DFT results

[DFT (PBEsol)] GaPTe2Se2 (space group P1): elastic Debye temperature = 171.0 K
[HISS+SOC] Cs2PbBr4 (space group C2/m), (100) surface, 6.2 Å film: computed band gap = 3.69 eV
[r2SCAN meta-GGA] Sc2AsSe (space group R-3m), (11-20) surface plane, 7.6-Å-thick slab: work function = 3.51 eV
[HISS] Sc3C (space group R-3m), (11-20) surface plane, 8.2-Å-thick slab: density of states within about 0.2 eV of the Fermi level = 0.576 states/eV per atom
[HSE06 hybrid DFT] ordered Cd0.875Hg0.125S0.875Se0.125 (space group Cm), neutral missing Cd atom (site 2 of 5), 32-site supercell, all Δμ = 0 relative to the elemental phases (remark: doubtful: it includes the strain energy of another functional's geometry): formation energy = 5.00 eV
[WC] TiRu2Si, thin film exposing the (110) face, ≈15 Å thick, Si → Sn substitution at the outermost Si sites: density of states within about 0.2 eV of the Fermi level = 0.397 states/eV per atom
[r2SCAN meta-GGA] HfZrAg (space group I4mm): density of states within about 0.2 eV of the Fermi level = 0.434 states/eV per atom, mean Fermi velocity = 4.595 10⁵ m/s
[DFT (PBEsol)] Y2PdGe (space group Amm2): volume = 22.1 Å³ per atom